Calculated properties

Compound; Case; Functional; Remark; Result
amorphous SiO2 with 4.1×10¹⁴ OH/cm²; "reaction [C4H10O3P]* + Mo(CO)6 → [C4H10O3P]Mo(CO)5* + CO at a full inhibitor layer of butylphosphonic acid (bound by BuPO3H2 + OH* → PC4H10O3* + H2O; 3.4 per nm²), less one molecule per cell,, 1.45 nm² surface unit cell, gas-phase pressure of 10 Pa"; transition-state theory on r²SCAN+rVV10; "not checked against measurements; an unconfirmed saddle; one patch of a glass that a learned potential made; the slab has a lower form; with estimated vibrations"; "Arrhenius activation energy of the reaction from the adsorbed state at 250 °C 1.23 eV; base-10 logarithm of the Arrhenius A factor for reaction from the adsorbed precursor state in s⁻¹ at 250 °C 12.4; log10 of the first-order rate constant for reaction of the adsorbed species, in s⁻¹, at 250 °C 0.5; log10(k_rev/s⁻¹) at 250 °C 7.3; log10 of the reaction probability at 250 °C -8.7"
amorphous Si3N4 with 4.3 NH2 and 4.3 NH per nm²; "reaction N-H* + MoO2Cl2 → N-MoO2Cl* + HCl at a full inhibitor layer of dichlorodimethylsilane (bound by SiMe2Cl2 + H* → SiC2H6Cl* + HCl; 2.6 per nm²), less one molecule per cell,, 1.16 nm² cell, gas at 10 Pa"; transition-state theory on r²SCAN+rVV10; "not checked against measurements; from a constrained structure, not a true saddle; its edge-sharing tetrahedra may be unusually reactive; one patch of a glass that a learned potential made; the products lie above the transition state; the slab has a lower form; with estimated vibrations"; "Arrhenius activation energy of the reaction from the adsorbed state at 400 °C 0.75 eV; base-10 logarithm of the Arrhenius A factor for reaction from the adsorbed precursor state in s⁻¹ at 400 °C 13.2; log10 of the first-order rate constant for reaction of the adsorbed species, in s⁻¹, at 400 °C 7.6; log10 of the reaction probability at 400 °C -3.8"